DFT results

hydroxylated monoclinic HfO2 (-111) facet with 2.3 terminal OH and 2.3 μ-OH groups per nm², N atom (in C10H24MoN3; bonded to C and Mo, and to Hf of the surface) of the adsorbed product of the step O-H* + Mo(NtBu)2(NMe2)2 → O-Mo(NtBu)2(NMe2)* + HNMe2, surface concentration Γ = 0.76 nm⁻² / PBEsol ΔSCF on r2SCAN+rVV10 geometries (remark: its lab check passed, but had no case like this; the product may have lower forms) / core-level N 1s binding energy (from the vacuum level of the adsorbate-free surface, calibrated to one measured line) 402.12 eV
α-cristobalite SiO2(101) with 4.9 single silanols per nm², N atom (in C16H36MgN4; bonded to 2 C and Mg; one of 2 alike) of reacted bis(N,N'-diisopropylacetamidinato)magnesium (turned into C16H36MgN4 (with H2 from the slab, on O)), coverage 0.61 per nm² / PBEsol ΔSCF on r2SCAN+rVV10 geometries (remark: its lab check passed, but had no case like this; other products may be lower) / core-level N 1s binding energy (from the vacuum level of the adsorbate-free surface, calibrated to one measured line) 404.20 eV
(0001) face of beta-Si3N4 bearing 6.0 NH2 and 6.0 NH species per square nanometre, surface N atom (bonded to 2 H and Si, and to Ga of the adsorbate; donating an H bond to N; level with the adsorbate-free surface's top heavy atom) beside intact adsorbed GaEt3, surface concentration Γ = 0.67 nm⁻² / PBEsol ΔSCF on r2SCAN+rVV10 geometries (remark: its lab check passed, but had no case like this) / core-level N 1s binding energy (from the vacuum level of the adsorbate-free surface, calibrated to one measured line) 402.46 eV / core-level N 1s binding-energy shift (relative to the substrate's own line) 1.90 eV
AlN(0001), with NH2 on three in four of the top Al atoms and NH3 on the rest / HSE06 ΔSCF on r2SCAN+rVV10 geometries (remark: its lab check passed, but had no case like this; the slab has an unscreened polarization field) / core-level N 1s binding energy (interior line, about 6 Å deep, from the vacuum level, calibrated to one measured line) 400.76 eV
amorphous Al2O3 with 7.2 F per nm², N atom (bonded to H and 2 C, and to Al of the surface) of intact adsorbed HNMe2, coverage 0.90 per nm² / r2SCAN ΔSCF on r2SCAN+rVV10 geometries (remark: its lab check passed, but had no case like this; one small patch, and a learned potential made the glass; the surface is metastable, as it has a lower form) / core-level N 1s binding energy (from the vacuum level of the adsorbate-free surface, calibrated to one measured line) 407.23 eV
Si(100)-(2×1):H,OH with one of each on every dimer and all OH along the same edge of the row, N atom (in C11H24N3Zr; bonded to H, 2 C and Zr) of reacted ZrCp(NMe2)3 (turned into C11H24N3Zr (with H from the slab, on O)), surface concentration Γ = 0.85 nm⁻² / r2SCAN ΔSCF on r2SCAN+rVV10 geometries (remark: its lab check passed, but had no case like this; other products may be lower) / core-level N 1s binding energy (from the vacuum level of the adsorbate-free surface, calibrated to one measured line) 404.70 eV
O-covered Ir(111) (0.25 ML, fcc sites, 2×2), N atom (bonded to 2 H, and to 2 Ir of the surface) of intact adsorbed NH2, surface concentration Γ = 0.98 nm⁻² / PBEsol ΔSCF on r2SCAN+rVV10 geometries / core-level N 1s binding energy (from the Fermi level, calibrated to one measured line) 398.58 eV